{"compound": "CeNi2As2", "space_group": "I4/mmm", "method": "DFT-PBEsol", "lattice constant a [Å]": 4.007, "lattice constant c [Å]": 10.01, "density [g/cm³]": 8.417, "mean distance to the nearest neighbour [Å]": 2.491, "shortest distance between two atoms [Å]": 2.334}
{"compound": "tetragonal RuNi", "space_group": "P4/mmm", "method": "DFT-r2SCAN", "lattice constant a [Å]": 2.577, "lattice constant c [Å]": 3.638, "density [g/cm³]": 10.98, "mean distance to the nearest neighbour [Å]": 2.575, "shortest distance between two atoms [Å]": 2.575}
{"compound": "hexagonal InAl₃C₃", "space_group": "P6̄m2", "system": "Pb atom occupying an In lattice site (Pb_In), 1 in every 4 substituted", "method": "DFT-PBEsol", "lattice constant a [Å]": 3.402, "lattice constant c [Å]": 9.479, "mean distance from the doped site to its 2 nearest neighbours [Å]": 2.170, "change in volume per atom [%]": 0.407}
{"compound": "GaAl5N6", "space_group": "R3", "system": "C substituting for N (site 4 of 4), 4.17% C", "method": "DFT-r2SCAN", "lattice constant a [Å]": 5.425, "lattice constant c [Å]": 15.03, "mean distance from the doped site to its 4 nearest neighbours [Å]": 1.972, "change in volume per atom [%]": 0.754}
{"compound": "trigonal WMoN₂", "space_group": "P3m1", "system": "Sb atom occupying a W lattice site (Sb_W) (site 2 of 2), 1 in every 8 substituted", "method": "DFT-PBE", "lattice constant a [Å]": 5.788, "lattice constant c [Å]": 5.795, "mean distance from the doped site to its 6 nearest neighbours [Å]": 2.400, "change in volume per atom [%]": 2.942}
{"compound": "monoclinic HfZrS₂Te₂", "space_group": "Pm", "system": "As atom occupying a S lattice site (As_S) (site 2 of 4), x_As = 25%", "method": "r2SCAN+D3(BJ)", "lattice constant a [Å]": 6.574, "lattice constant b [Å]": 3.755, "lattice constant c [Å]": 13.06, "mean distance from the doped site to its 3 nearest neighbours [Å]": 2.616, "change in volume per atom [%]": -0.744}
{"compound": "tetragonal MgLa₂O₄", "space_group": "I4/mmm", "method": "DFT-PBEsol", "lattice constant a [Å]": 3.873, "lattice constant c [Å]": 12.44, "density [g/cm³]": 6.514, "mean distance to the nearest neighbour [Å]": 2.121, "mean distance from Mg to its 4 nearest neighbours [Å]": 1.937}
{"compound": "monoclinic Pt₃S₂Se₄", "space_group": "C2/m", "system": "Cl atom occupying a Se lattice site (Cl_Se), 1 in every 12 substituted", "method": "PBE+D3(BJ)", "lattice constant a [Å]": 6.405, "lattice constant b [Å]": 11.09, "lattice constant c [Å]": 4.894, "mean distance from the doped site to its 3 nearest neighbours [Å]": 2.605, "change in volume per atom [%]": 0.346}
{"compound": "hexagonal Ta₂Nb₃N₅", "space_group": "P6̄m2", "system": "C atom occupying a N lattice site (C_N) (next to 3 Nb and 3 Ta), x_C = 20%", "method": "DFT-PBEsol", "lattice constant a [Å]": 2.950, "lattice constant c [Å]": 14.28, "mean distance from the doped site to its 6 nearest neighbours [Å]": 2.214, "change in volume per atom [%]": 1.041}
{"compound": "monoclinic AlBNP", "space_group": "Cm", "method": "DFT-PBEsol", "lattice constant a [Å]": 12.33, "lattice constant b [Å]": 3.075, "lattice constant c [Å]": 5.071, "density [g/cm³]": 2.905, "mean distance to the nearest neighbour [Å]": 1.788, "β of the conventional cell [°]": 100.2}
{"compound": "3C-carborundum", "method": "DFT-PBE", "lattice constant a [Å]": 4.388, "measured": "a = 4.35 Å (fcc)"}
{"compound": "rock-salt hafnium(IV) carbide", "method": "DFT (LDA)", "lattice constant a [Å]": 4.579, "density [g/cm³]": 13.18, "mean distance to the nearest neighbour [Å]": 2.289, "shortest distance between two atoms [Å]": 2.289, "measured": "a = 4.64 Å, density = 12.7 g/cm³ (cubic)"}
{"compound": "monoclinic TaNbC", "space_group": "P2/m", "method": "DFT (LDA)", "lattice constant a [Å]": 4.910, "lattice constant b [Å]": 3.090, "lattice constant c [Å]": 5.349}
{"compound": "cubic Laves phase MgCu₂", "system": "Ag atom occupying a Cu lattice site (Ag_Cu), 1 in every 16 substituted", "method": "DFT-PBE", "lattice constant a [Å]": 7.100, "mean distance from the doped site to its 6 nearest neighbours [Å]": 2.602, "change in volume per atom [%]": 2.233}
{"compound": "GeBi₂Te₄", "system": "atomically thin sheet, +1% in-plane biaxial strain", "method": "DFT-PBEsol", "lattice constant a [Å]": 4.298, "height between the outermost atoms [Å]": 11.01}
{"compound": "rhombohedral Sc₂AlGaO₆", "space_group": "R3", "system": "Ti atom occupying a Sc lattice site (Ti_Sc) (site 2 of 2), 1 in every 8 substituted", "method": "DFT-PBEsol", "lattice constant a [Å]": 5.115, "lattice constant c [Å]": 13.46, "mean distance from the doped site to its 6 nearest neighbours [Å]": 2.063, "change in volume per atom [%]": -0.345}
{"compound": "ZnS", "space_group": "R3m", "method": "DFT-PBEsol", "lattice constant a [Å]": 3.786, "lattice constant c [Å]": 37.19, "measured": "a = 3.82, c = 37.44 Å (12R, hexagonal axes)"}
{"compound": "orthorhombic TaWCN", "space_group": "Pmm2", "system": "Se atom occupying a C lattice site (Se_C), 1 in every 8 substituted", "method": "DFT-PBEsol", "lattice constant a [Å]": 2.878, "lattice constant b [Å]": 2.954, "lattice constant c [Å]": 5.116, "mean distance from the doped site to its 6 nearest neighbours [Å]": 2.372, "change in volume per atom [%]": 3.527}
{"compound": "rutile zinc(II) fluoride", "space_group": "P4₂/mnm", "system": "Ag atom occupying a Zn lattice site (Ag_Zn), +1.6% equibiaxial strain parallel to (001), Ag doping level 25%", "method": "DFT-PBE", "lattice constant a [Å]": 4.880, "lattice constant c [Å]": 3.290, "mean distance from the doped site to its 6 nearest neighbours [Å]": 2.245, "change in volume per atom [%]": 5.094}
{"compound": "TaP", "space_group": "Fm-3m", "method": "DFT (LDA)", "lattice constant a [Å]": 4.984, "density [g/cm³]": 11.37, "mean distance to the nearest neighbour [Å]": 2.492, "mean distance from P to its 6 nearest neighbours [Å]": 2.492, "measured": "TaP (I41md): density = 11.1 g/cm³"}
{"compound": "triclinic CdZnTe₂", "space_group": "P1", "method": "DFT-r2SCAN", "lattice constant a [Å]": 4.462, "lattice constant b [Å]": 7.740, "lattice constant c [Å]": 7.790}
{"compound": "CdHg3Te4", "space_group": "Pmm2", "method": "DFT-r2SCAN", "lattice constant a [Å]": 4.658, "lattice constant b [Å]": 18.69, "lattice constant c [Å]": 6.530}
{"compound": "monoclinic Si₄GeSn₃", "space_group": "Cm", "method": "DFT-PBE", "lattice constant a [Å]": 8.423, "lattice constant b [Å]": 8.351, "lattice constant c [Å]": 5.974}
{"compound": "tetragonal Zn₄SSeTe₂", "space_group": "P4̄2m", "method": "DFT-r2SCAN", "lattice constant a [Å]": 5.834, "lattice constant c [Å]": 5.800}